First-principles data

We ran HSE06 hybrid DFT on Mg4TeSe3 (space group Pm-3m) (-2% biaxial strain in the (111) plane) (remark: without LO-TO splitting) and found that its highest zone-center phonon frequency is 287 cm⁻¹.
We ran r2SCAN meta-GGA on cubic Ag3Pd (space group Pm-3m, No. 221) (using the Ag3Cu cell parameters) and found that its theoretical band gap is 0.00 eV.
When orthorhombic Ru2CuAl3 (space group Cmmm, No. 65) is calculated with HSE06 hybrid DFT, the bulk modulus is 190 GPa.
We ran PET-OMat-S (machine-learned potential) on BeMn2O3 (space group Imm2) (remark: not the ground state) and found that its bulk modulus is 122 GPa.
We ran DFT (PBEsol) on tetragonal Ni3RhZr8 (space group P422, No. 89) and found that its longitudinal speed of sound in a polycrystal is 4.642 km/s, its transverse speed of sound in a polycrystal is 1.796 km/s and its elastic Debye temperature is 231.1 K.
When BaPt2Zn2 (space group I4/mmm) (at 1 GPa) is calculated with r2SCAN meta-GGA, the volume is 20.7 Å³ per atom.
When tetragonal PdB (space group P4/nmm, No. 129) is calculated with r2SCAN meta-GGA (remark: doubtful: the k-mesh, or the interpolation on it, may be too coarse), the density of states within about 0.2 eV of the Fermi level is 0.235 states/eV per atom and the mean Fermi velocity is 4.919 10⁵ m/s.
When Rb2Na2STe (space group P4mm) (on the lattice of Cs2Na2STe) is calculated with r2SCAN meta-GGA, the theoretical band gap is 2.26 eV.
When tetragonal SrHfPt (space group P4/nmm, No. 129) is calculated with HSE12s (remark: without LO-TO splitting), the highest zone-center phonon frequency is 160 cm⁻¹.
We ran DFT-LDA on Li4CdN2 (space group R-3m) (remark: without LO-TO splitting) and found that its highest zone-center phonon frequency is 649 cm⁻¹.
When full-Heusler TaFe2Al (space group Fm-3m, No. 225) ((110) in-plane biaxial strain of +0.8%) is calculated with DFT (PBEsol), the energy relative to the unstrained cell is 2.290 meV/atom and the mean in-plane stress, positive in tension is 3.754 GPa.
We ran BEEF-vdW on orthorhombic Cd5MgS4Se2 (space group Pmm2, No. 25) and found that its hole mass (harmonic mean over directions) is 0.340 m_e.
We ran r2SCAN+D3(BJ) on monoclinic HfSnS4 (space group C2/m, No. 12) and found that its formation energy is -1.19 eV per atom.
When tetragonal BaMg2InGa (space group I4mm, No. 107) is calculated with PET-MAD-S 1.6 (machine-learned potential), the formation energy is -0.40 eV per atom.
We ran DFT (PBEsol) on orthorhombic MoPt (space group Pmma, No. 51) ((010) in-plane biaxial strain of -0.8%) (remark: without LO-TO splitting) and found that its highest zone-center phonon frequency is 235 cm⁻¹.
When monoclinic HfAg (space group P21/m, No. 11) (using the HfPd cell parameters) is calculated with DFT (PBEsol) (remark: doubtful: it relaxed to a cell whose proportions differ from the given one's by over 8%), the density of states within about 0.2 eV of the Fermi level is 0.951 states/eV per atom, the mean Fermi velocity is 2.707 10⁵ m/s, the Drude plasma energy (mean over directions) is 3.730 eV and the resistivity times mean free path, ρλ (mean over directions) is 13.19 10⁻¹⁶ Ω m².